crystal & symmetry & case & method & remark & result \\
\hline
TiTa7 & P4/mmm & - & r2SCAN & - & density of electronic states g(E) within roughly 0.2 eV on either side of the Fermi level 1.446 states/eV per atom \\
BaPbAs & P2_1/m & keeping the BaSbAs lattice & r2SCAN & doubtful & density of electronic states g(E) within roughly 0.2 eV on either side of the Fermi level 0.548 states/eV per atom \\
PdAgSn & P4/nmm & - & r2SCAN & - & density of electronic states g(E) within roughly 0.2 eV on either side of the Fermi level 0.414 states/eV per atom \\
RuPt3GeSi3 & R3 & - & r2SCAN & - & density of electronic states g(E) within roughly 0.2 eV on either side of the Fermi level 0.360 states/eV per atom \\
S & I4/mmm & - & sX-LDA & - & density of electronic states g(E) within roughly 0.2 eV on either side of the Fermi level 0.204 states/eV per atom; average Fermi velocity 13.95 10⁵ m/s \\
ZrCrIr6 & P4/mmm & - & r2SCAN & - & density of electronic states g(E) within roughly 0.2 eV on either side of the Fermi level 0.715 states/eV per atom; spin polarization around the Fermi energy 21.63 %; highest spin magnetic moment among all atomic sites 2.307 μ_B \\
MgCuF6 & C2/m & - & MS-PBEl & - & density of electronic states g(E) within roughly 0.2 eV on either side of the Fermi level 0.434 states/eV per atom \\
TiNi2Al & Fm-3m & +1.6% biaxial strain in the (001) plane & PBEsol & - & density of electronic states g(E) within roughly 0.2 eV on either side of the Fermi level 0.862 states/eV per atom; average Fermi velocity 2.861 10⁵ m/s; strain-induced change in total energy 3.980 meV atom⁻¹; average in-plane stress (σ_xx + σ_yy)/2 (tensile > 0) 3.085 GPa \\
Zr6AlSnC2 & Fm-3m & keeping the Ti6AlSnC2 lattice & r²SCAN+rVV10 & - & density of electronic states g(E) within roughly 0.2 eV on either side of the Fermi level 0.347 states/eV per atom \\
CaMg6Lu & P-6m2 & - & PBEsol & - & density of electronic states g(E) within roughly 0.2 eV on either side of the Fermi level 0.766 states/eV per atom; isotropic shear modulus μ (Hill approximation) 15.72 GPa; modulus of elasticity (Hill average) 41.26 GPa; C11 54.98 GPa; C12 38.50 GPa; C13 15.54 GPa \\
V3In & Cmcm & keeping the V3Al lattice & r2SCAN & - & density of electronic states g(E) within roughly 0.2 eV on either side of the Fermi level 0.708 states/eV per atom; isotropic shear modulus μ (Hill approximation) 84.02 GPa; modulus of elasticity (Hill average) 225.3 GPa; polycrystalline Poisson's ratio ν (Hill average) 0.341; polycrystalline longitudinal elastic wave velocity v_l 6.546 km s⁻¹; speed of sound (shear waves, polycrystal) 3.218 km s⁻¹ \\
ZrWCoSi2 & I-4m2 & ε_biax = +3% in the (001) plane & PBEsol+SOC & - & density of electronic states g(E) within roughly 0.2 eV on either side of the Fermi level 1.014 states/eV per atom; highest spin magnetic moment among all atomic sites 0.592 μ_B; magnitude of the largest atomic orbital magnetic moment 0.023 μ_B \\
TlGaSTe & P3m1 & - & HSE06+D3(BJ) & - & density of electronic states g(E) within roughly 0.2 eV on either side of the Fermi level 0.045 states/eV per atom \\
K2BiRuO6 & Fm-3m & - & LDA & - & density of electronic states g(E) within roughly 0.2 eV on either side of the Fermi level 0.742 states/eV per atom; highest spin magnetic moment among all atomic sites 0.000 μ_B \\
InBi & P4/nmm & - & LDA & doubtful: the k-mesh, or the interpolation on it, may be too coarse & density of electronic states g(E) within roughly 0.2 eV on either side of the Fermi level 0.271 states/eV per atom; average Fermi velocity 5.957 10⁵ m/s \\
Ni3In & P6_3/mmc & -2.4% [0001] uniaxial strain & HSEsol & - & density of electronic states g(E) within roughly 0.2 eV on either side of the Fermi level 0.374 states/eV per atom; spin polarization around the Fermi energy -29.22 %; highest spin magnetic moment among all atomic sites 0.626 μ_B \\
UIrGa5 & P4/mmm & +1.5% strain along the [100] axis, no transverse cell relaxation & r2SCAN & - & density of electronic states g(E) within roughly 0.2 eV on either side of the Fermi level 0.438 states/eV per atom; strain-induced change in total energy 3.016 meV atom⁻¹; σ (uniaxial, tension positive) 3.526 GPa \\
BaPdLiGa & R3m & - & r²SCAN+SOC & - & density of electronic states g(E) within roughly 0.2 eV on either side of the Fermi level 0.720 states/eV per atom \\
RuCrAs2 & Pmc2_1 & - & vdW-DF-C09 & - & density of electronic states g(E) within roughly 0.2 eV on either side of the Fermi level 0.733 states/eV per atom; spin polarization around the Fermi energy 4.90 %; highest spin magnetic moment among all atomic sites 2.072 μ_B \\
HfZr2O & C2 & at 3 GPa & r2SCAN & - & density of electronic states g(E) within roughly 0.2 eV on either side of the Fermi level 0.569 states/eV per atom \\
Mo2Ni2Ge3Si & Pm & - & r2SCAN & - & density of electronic states g(E) within roughly 0.2 eV on either side of the Fermi level 0.573 states/eV per atom \\
Hf4C3 & R-3m & - & PBEsol & - & density of electronic states g(E) within roughly 0.2 eV on either side of the Fermi level 0.348 states/eV per atom; isotropic shear modulus μ (Hill approximation) 111.0 GPa; modulus of elasticity (Hill average) 277.5 GPa; C11 418.8 GPa; C12 89.18 GPa; C13 76.47 GPa \\
Hf3Co2Li3 & P-62m & keeping the Hf3Co2Cu3 lattice & HSE06 & - & density of electronic states g(E) within roughly 0.2 eV on either side of the Fermi level 0.479 states/eV per atom \\
Ir5GaAl4 & P4/mmm & - & HSE06 & - & density of electronic states g(E) within roughly 0.2 eV on either side of the Fermi level 0.170 states/eV per atom; isotropic shear modulus μ (Hill approximation) 125.1 GPa; modulus of elasticity (Hill average) 322.7 GPa; C11 411.6 GPa; C12 177.2 GPa; C13 180.2 GPa \\